Computed values

Compound  Symmetry  System  Theory  Remark  Ionization potential (IP) [eV]
Ruddlesden-Popper Ba2PbO4  I4/mmm  (001) surface, 20.1 Å film  HSE06@PBE  -  5.16
BiSb3Se3Te3  -  2D sheet  PBE  doubtful  5.05
Si2GeSn (11-20) surface  P3m1, #156  4.1 Å slab, dangling bonds saturated with H  LDA  -  5.60
LiAlH4  P-43m  (110) surface, 8.5 Å film  PBEsol  -  6.55